| Formula | Space group | Case | Functional | Remark | Formation enthalpy [eV atom⁻¹] | observed |
|---|---|---|---|---|---|---|
| NbW2Mo | Immm | - | AM05 | doubtful: it includes the strain energy of another functional's geometry | -0.1 | - |
| GaAsO4 | C2221 | - | r2SCAN | - | -1.6 | GaAsO4 (P3121): formation enthalpy -240.6 kcal/mol (298 K) |
| PdBaGeSi₂ | I4mm, #107 | - | optPBE-vdW | doubtful: it includes the strain energy of another functional's geometry | -0.5 | - |
| Au<sub>7</sub>Ag<sub>2</sub>In<sub>2</sub> | #12 | - | r²SCAN+SOC | doubtful: it includes the strain energy of another functional's geometry | -0.1 | - |
| MgSnSi<sub>2</sub>O<sub>6</sub> | #146 | two-dimensional structure, number of layers: 1 | SevenNet-l3i5+D3(BJ) (machine-learned potential) | - | -2.3 | - |
| V<sub>3</sub>W<sub>6</sub>Cr<sub>2</sub> | #12 | - | r2SCAN | - | 0.0 | - |
| CaNbBi<sub>2</sub>O<sub>8</sub> | #65 | - | r²SCAN+D3(BJ) | - | -2.0 | - |
| In<sub>6</sub>BiSb<sub>2</sub>Se<sub>3</sub> | #12 | - | PBEsol | - | -0.2 | - |